| Crystal | Symmetry | Method | Average Bader charge of V [e] | Average Bader charge of Cr [e] | Average Bader charge of Ga [e] |
|---|---|---|---|---|---|
| V12CrGa3 | No. 47 | r2SCAN | 0.36 | -0.78 | -1.18 |